Simulation summary

LiSr2CoN2 in P42/mnm; r2SCAN meta-GGA; spin polarisation of a current along its best direction 0.0 %; largest altermagnetic splitting 0.00 eV; mean altermagnetic splitting 0.000 eV; lead of the best altermagnetic order over the best other -20.1 meV per magnetic atom
double perovskite La2CoRuO6; r2SCAN meta-GGA; spin polarisation of a current along its best direction 0.0 %; largest altermagnetic splitting 0.00 eV; mean altermagnetic splitting 0.000 eV; lead of the best altermagnetic order over the best other -5.6 meV per magnetic atom
tetragonal Lu2Mo2O7 in I41/a; r2SCAN+U; spin polarisation of a current along its best direction 0.0 %; largest altermagnetic splitting 0.00 eV; mean altermagnetic splitting 0.000 eV
orthorhombic AcCoO3 in Imma; r2SCAN+U; spin polarisation of a current along its best direction 0.0 %; largest altermagnetic splitting 0.00 eV; mean altermagnetic splitting 0.000 eV; lead of the best altermagnetic order over the best other -62.0 meV per magnetic atom